Simulation summary

1. tetragonal K₃NO₃ (space group I4cm): r²SCAN √⟨u²⟩ per Cartesian component for K at 298 K 0.163 Å, √⟨u²⟩ per Cartesian component for N at 298 K 0.183 Å, √⟨u²⟩ per Cartesian component for O at 298 K 0.174 Å